Ti3MoCu2 (P4/mmm); GGA-PBEsol; average volume per atom 14.5 Å³ per atom
2H Cu3Al martensite; rev-vdW-DF2; density of states within about 0.4 eV of the Fermi energy 0.305 states/eV per atom
ZnSbP (R3m); GGA-PBEsol; a-axis length 3.675 Å; cell parameter along the c axis 15.29 Å; volumetric mass density 6.078 g/cc; average distance from each atom to its closest neighbor 2.589 Å; average distance between Zn and its 3 nearest neighbours 2.498 Å
RuWCo2 (Pmm2), (3,3) superlattice; GGA-PBEsol; average distance between W and its 12 nearest neighbours 2.609 Å
HfTiIr2 (P4/mmm), (1,1) superlattice; optB88-vdW; density of states within about 0.4 eV of the Fermi energy 0.928 states/eV per atom
GdRh3C (Pm-3m); r2SCAN meta-GGA; density of states within about 0.4 eV of the Fermi energy 0.256 states/eV per atom; spin polarization around the Fermi energy 1.42 %; largest local magnetic moment (spin contribution) 6.799 μB
6R-tantalum disulfide; rVV10; density of states within about 0.4 eV of the Fermi energy 0.542 states/eV per atom
BaCaCuZn4Ge3 (P-4m2), (2,2) superlattice; r2SCAN meta-GGA; average volume per atom 19.7 Å³ per atom
VMoGe4 (Cmmm), (1,1) superlattice; DFT-LDA; calculated E_g 0.00 eV
InSn (P4/nmm), 2 + 2 superlattice; HSE06 hybrid DFT; calculated E_g 0.00 eV; vs expt.: InSn (phase not stated): band gap 0 eV (a metal, no gap)
K4Sn4As2SbP (Cm); GGA-PBEsol; average volume per atom 31.4 Å³ per atom
TiIr5 (Cmmm); GGA-PBEsol; density of states within about 0.4 eV of the Fermi energy 0.803 states/eV per atom
PtNiGe (P4/nmm); r2SCAN-L (remark: doubtful: it includes the strain energy of another functional's geometry); E_form -0.33 eV/atom
NiPtZn6 (P4/mmm), 1 + 1 superlattice; vdW-DF3-opt2; density of states within about 0.4 eV of the Fermi energy 0.271 states/eV per atom
Cs2Tl2NiPdSe4 (Pmn2_1), (2,2) superlattice; r2SCAN-L (remark: doubtful: it includes the strain energy of another functional's geometry); E_form -0.67 eV/atom
Cs2MnCdBr6 (P-6m2), (2,2) superlattice; HSE06 hybrid DFT (remark: not the ground state); volumetric mass density 4.261 g/cc; average distance from each atom to its closest neighbor 2.966 Å; a-axis length 7.812 Å; cell parameter along the c axis 13.46 Å; average distance between Mn and its 6 nearest neighbours 2.706 Å; average distance between Cd and its 6 nearest neighbours 2.786 Å
MoGeO2 (R-3m); r2SCAN meta-GGA; E_form -1.32 eV/atom
In2Al2N3P (R3m); GGA-PBEsol; average volume per atom 14.7 Å³ per atom
Be8CoIrAl2 (P-4m2), 2 + 2 superlattice; HSE06 hybrid DFT; median optical excitation energy 3.650 eV
3R-NbS2 (R3m); rVV10; E_form -1.17 eV/atom; vs expt.: NbS2 (phase not stated): formation enthalpy -356 kJ/mol (298.15 K)
Ta4WRu (P4/mmm); r2SCAN meta-GGA; density of states within about 0.4 eV of the Fermi energy 0.519 states/eV per atom
W4RuRhAg2 (P4/mmm), (1,1) superlattice; r2SCAN meta-GGA; volumetric mass density 15.60 g/cc; average distance from each atom to its closest neighbor 2.723 Å; a-axis length 5.492 Å; cell parameter along the c axis 4.077 Å; average distance between Ru and its 12 nearest neighbours 2.778 Å; average distance between Rh and its 12 nearest neighbours 2.807 Å
Ag2ScInS4 (P222_1), (2,2) superlattice; HSE06 hybrid DFT; average distance between Sc and its 4 nearest neighbours 2.451 Å
Cu3Li (Pm-3m); r2SCAN meta-GGA; E_form -0.01 eV/atom
LaAg2Pb2 (I4/mmm); PBEsol+D3(BJ); density of states within about 0.4 eV of the Fermi energy 0.371 states/eV per atom
RbZnAs (P63/mmc); HSE06 hybrid DFT; electron band mass 0.09 m0
TaCoMo (P-4m2), (2,2) superlattice; r2SCAN meta-GGA; E_form 0.08 eV/atom
SrPt3B (P4mm); r2SCAN meta-GGA; density of states within about 0.4 eV of the Fermi energy 0.341 states/eV per atom
FeCoSi (Pnma); HSE06 hybrid DFT (remark: doubtful: it relaxed to a cell whose proportions differ from the given one's by over 8%); magnetic moment per atom 1.11 μB/atom
Mg3ZnSe2S2 (Pm), 2 + 2 superlattice; vdW-DF2; average volume per atom 25.1 Å³ per atom
CoSn2 (I4/mcm); HSE06 hybrid DFT; calculated E_g 0.00 eV
Zr8Cu2AsP (P4/m), 2 + 2 superlattice; PET-OMat-S (machine-learned potential); G_H 40.18 GPa; VRH-averaged elastic modulus E 107.8 GPa; Poisson's ratio (Hill) 0.341; longitudinal wave velocity of the polycrystalline aggregate 4.902 km s⁻¹; isotropic aggregate V_S 2.408 km s⁻¹; θ_D^el 300.5 K